Simulation summary

Calculations on the (100) surface of YPd5As [P4/mmm] (ending in YPd2 over Pd3As) with r²SCAN yield a work function of 3.7 eV.
With r²SCAN, we obtain for CsCl-type HfRh(111) surface (terminated by half a layer of Hf, with Rh beneath) a work function of 3.4 eV.
With r²SCAN, we obtain for the (001) surface of Ta5Ni4P4 [I4/m] (ending in Ta5Ni4P4 over Ta5Ni4P4) a work function of 4.4 eV.
Calculations on SrPtAuSn2(001) surface [P4/nmm, No. 129] (Sr-terminated, with Sn beneath) with r²SCAN yield a work function of 2.2 eV.
Calculations on Mn3Co4Si(001) surface [I4/mmm, No. 139] (MnSi-terminated, with 2 Co beneath) with r²SCAN yield a work function of 3.5 eV.
With r²SCAN, we obtain for the (10-11) surface of MnPtAl [P63/mmc] (ending in Mn over Al) a work function of 4.0 eV.
With r²SCAN, we obtain for LaIr5(0001) surface [P6/mmm, No. 191] (terminated by half a layer of LaIr2, with 3 Ir beneath) a work function of 3.8 eV.
With r²SCAN, we obtain for CaCu5-type YCu5(10-11) surface (terminated by half a layer of Cu, with Cu and Cu beneath) a work function of 4.2 eV.
Calculations on the (001) surface of Sc4GeS2 [Cmcm] (ending in half a plane of ScGe over Sc) with r²SCAN yield a work function of 3.6 eV.
Calculations on Au2InSn(011) surface [Pmmn, No. 59] (Sn-terminated, with 2 Au beneath) with r²SCAN yield a work function of 4.6 eV.
With r²SCAN, we obtain for the (001) surface of Ca2MnPt3Ge4 [P-4m2] (ending in half a plane of Ca over Ge) a work function of 2.3 eV.
Calculations on the (001) surface of Mn5SiB2 [I4/mcm] (ending in half a plane of Si over 2 Mn) with r²SCAN yield a work function of 4.6 eV.
With r²SCAN, we obtain for La2MnAgAs2O2(001) surface [P-4m2, No. 115] (La-terminated, with 2 O beneath) a work function of 3.0 eV.
With r²SCAN+rVV10, we obtain for Ca3YSe4(110) surface [Cmmm, No. 65] (terminated by half a layer of Ca, with 2 Se beneath) a work function of 3.0 eV.
Calculations on Mg3ZnIn2(100) surface [P4/mmm, No. 123] (terminated by half a layer of ZnIn2, with 3 Mg beneath) with r²SCAN yield a work function of 4.0 eV.
With r²SCAN+rVV10, we obtain for the (111) surface of La3GaO [Pm-3m] (ending in O over La3Ga) a work function of 3.4 eV.
Calculations on GaAlO2(0001) surface [R-3m, No. 166] (terminated by half a layer of Ga, with O beneath) with r²SCAN yield a work function of 4.3 eV.
Calculations on the (010) surface of BaMn3O6 [C2/m] (ending in BaMn3O6 over BaMn3O6) with r²SCAN yield a work function of 4.2 eV.
Calculations on ZnMn2S4(111) surface [Fd-3m, No. 227] (Zn-terminated, with 3 S beneath) with r²SCAN yield a work function of 5.8 eV.
Calculations on Sc6Ru5Si(001) surface [Cmmm, No. 65] (terminated by half a layer of Ru2Si, with 3 Sc beneath) with r²SCAN yield a work function of 4.2 eV.
With r²SCAN, we obtain for the (111) surface of ScCu4Sn [F-43m] (ending in 3 Cu over Sc) a work function of 5.1 eV.
With r²SCAN, we obtain for alpha′-FeCo(100) surface (Fe-terminated, with Co beneath) a work function of 3.8 eV.
Calculations on the (11-20) surface of V3Cr3Ga2 [R32] (ending in 2 V over 2 Ga) with r²SCAN yield a work function of 3.8 eV.
With r²SCAN, we obtain for YbMo2Al4(110) surface [I4/mmm, No. 139] (YbAl2-terminated, with Al beneath) a work function of 3.9 eV.